dried amorphous SiO2, with strained, exposed Si and 1.4 free OH per nm², C atom (bonded to 3 H and N; C-N 1.45 Å; one of 3 alike) of intact adsorbed Hf(NEtMe)4, coverage 0.69 per nm² by HSE06 ΔSCF on r2SCAN+rVV10 geometries (remark: not checked against measurements; one small patch, and a learned potential made the glass; the surface is metastable, as it has a lower form; at best metastable, as a reacted form is lower) → core-level C 1s binding-energy shift relative to C bonded to 3 H and N in gaseous Hf(NEtMe)4, a mean over 4 such atoms 0.31 eV
bare α-Al2O3(0001), C atom (bonded to 2 H and O, and to O of the surface) of intact adsorbed HCHO, coverage 0.73 per nm² by HSE06 ΔSCF on r2SCAN+rVV10 geometries (remark: not checked against measurements) → C 1s core-level shift with respect to gaseous HCHO (its C bound to 2 H and O) -2.28 eV
the gas-phase dissociative ionization e⁻ + Hf(NMe2)(OEt) → Hf(OEt) + NMe2⁺ (rearranged) + 2 e⁻ by PBE0-D3(BJ)//ωB97X-D3(BJ) (remark: not checked against measurements) → thermochemical onset at 0 K 9.66 eV
amorphous Hf2Si2O5N2 network, reaction Hf-O + HBr → Hf-Br + H-O of one molecule with one Hf-O bond, at one 2.05 Å bond picked for a low transition state, with the attacked Hf bonded to 4 O and 1 N, and the leaving O to 1 Si and 1 Hf at an angle of 139° to the bond by PBE0-D3(BJ) on r2SCAN+rVV10 geometries (remark: a learned potential made the glass; the molecule splits at another bond first; the attacked bond doesn't fully break) → calculated zone-centre energy gap of the cell at the product geometry 4.46 eV
HfO2/GaN(0001), O atom (bonded to 3 Hf at 2.05 to 2.14 Å; 3.0 Å from the defect's centre; 1.5 Å into the amorphous HfO2 from the interface at the N face (000-1) of GaN) at an N dangling bond (backed by three Ga) (charge -1; 1.1 Å into the GaN from the interface at the N face (000-1) of GaN) in a stack by HSE06 ΔSCF (remark: atoms' shifts narrowly missed their lab check; one small model of the interface) → ΔE_B(O 1s) referenced to the average line position inside the a-HfO2 layer without the defect -0.49 eV
reaction of BCl3 with SiH4 to form BCl2SiH3 and HCl in the gas phase by ωB97M-V//ωB97X-D3(BJ) (remark: not checked against measurements) → free enthalpy of reaction Δ_rG at 400 °C and 1 bar 78.7 kJ/mol
ordered AlSb0.5As0.5 (space group P-4m2), P dopant on an Al site (P_Al), alloy with an ordered atomic arrangement by r2SCAN+rVV10 with HSE06 band edges (remark: such peaks were too low in GaN) → peak photon energy emitted if hole capture by the 0 charge state is radiative 0.55 eV
a free-standing (-111) film of 6 cation layers cut from monoclinic (P21/c) ZrO2, bare, doped with 1 Hf for Zr per 44 Å² cell, dopants in the middle layers by PBEsol on r2SCAN+rVV10 geometries (remark: not checked against measurements) → solution energy (taking up monoclinic HfO2 and giving off monoclinic ZrO2) 0.008 eV per Hf, magnitude of the doping-induced change in the vacuum-level step 0.02 eV